Simulation summary

| compound | case | method | remark | result |
|---|---|---|---|---|
| adsorbate-free Al (111) facet | F atom (bonded to 2 Al of the surface) of the adsorbed product of the step MoF6 → MoF5* + F*, coverage 0.91 × 10¹⁴ cm⁻² | RPBE ΔSCF on r²SCAN+rVV10 geometries | not checked against measurements; the product may have lower forms | core-level F 1s binding-energy shift (relative to F bonded to Mo in gaseous MoF6, after adding the adsorbate-free surface's work function) -3.00 eV |
| silicon (100) surface in the 2×1 reconstruction with one chlorine atom bonded to each dimer atom | F atom (bonded to Si of the surface; 1.4 Å below the adsorbate-free surface's top heavy atom) of reacted XeF2 (split into Xe (with no bond to the surface) and 2 × F (on Si)), coverage 0.85 × 10¹⁴ cm⁻² | HSE06 ΔSCF on r²SCAN+rVV10 geometries | not checked against measurements; other products may be lower | core-level F 1s binding-energy shift (relative to F bonded to Xe in gaseous XeF2) 0.32 eV |